DFT results

PBE predicts that a Ge-on-Si substitution in Co2FeSi (Fm-3m, #225) (25% Ge doping) has a net spin moment of the cell of 22.46 μB and a largest spin moment on one atom of 2.854 μB.